First-principles data

When monoclinic HfO₂ [P2₁/c] is calculated with r²SCAN, the density is 10.10 g/cm³, the ΔE vs. competing phases is -389 meV/atom and the crystal binding energy relative to isolated atoms is 7.82 eV/atom. As measured, it has a density of 10.108 g/cm³ (monoclinic, baddeleyite type, 298 K, X-ray density) and a cohesive energy of 7.81 eV per atom (monoclinic, atomization enthalpy at 298 K, thermochemical cycle).
We ran PBEsol on MgNb₂O₄ [Pbcm] and found that its density is 5.88 g/cm³ and its ΔE vs. competing phases is -48 meV/atom.
We ran r²SCAN on HoMgPt [P-62m] and found that its density is 10.22 g/cm³, its ΔE vs. competing phases is 10 meV/atom and its N(E_F) is 0.73 per eV per atom.
When YRu₂Si₂ [I4/mmm] is calculated with PBEsol, the density is 7.09 g/cm³, the ΔE vs. competing phases is -133 meV/atom and the N(E_F) is 0.49 per eV per atom.